First-principles data

## ScNi4Pt in Cmmm
DFT (r2SCAN) results
mean Pt–neighbor distance (6 nearest neighbors): 2.492 Å